DFT results

Task: estimate the r²SCAN+rVV10 result for Na3ScSb2Se6 (space group C2/m, #12).
Answer: atomic volume 24 Å³/atom